Q: What does PET-OMat-S (machine-learned potential) give for the neutral C_{i} defect in La3SbSi3 in P-6m2 (pure-element reservoirs, 28-atom supercell)?
A: The formation enthalpy is 1.03 eV.